Computed values

| crystal | case | method | min. N-Ni interatomic distance, d_min [angstrom] | min. N-Al interatomic distance, d_min [angstrom] | q_Bader(N solute) [e] | solute-induced expansion normal to the boundary (relative to the clean boundary) [angstrom] |
|---|---|---|---|---|---|---|
| interstitial N at the Σ3 (111)[1-10] symmetric tilt grain boundary in CsCl-type NiAl | number of solute atoms per unit GB area = 1.76 nm⁻² | r2SCAN | 1.90 | 1.99 | -2.20 | 0.05 |